DFT results

At the DFT-PBEsol level, the alpha-HAlO$_{2}$ (010) surface (4.3 Å film) shows an ionization energy of 8.47 eV.
At the WC level, the (10-10) surface of NaInO2 (R-3m) (3.8 Å film) (remark: doubtful: it includes the strain energy of another functional's geometry) shows a surface energy of 1.93 J/m2.
At the DFT (LDA) level, the hexagonal close-packed Zn (10-11) surface (8.3 Å film) (remark: doubtful: it includes the strain energy of another functional's geometry) shows a surface energy of 0.96 J/m2. Experiment gives Zn (P63/mmc) a mean surface energy of 0.83 J/m² (solid-vapor, at the melting point).
At the PBE+D3(BJ) level, SnPtS$_{2}$Se$_{2}$ (#12) (remark: doubtful: the gap is so narrow that the bands may be inverted) shows a mean electron effective mass of 0.43 m_e.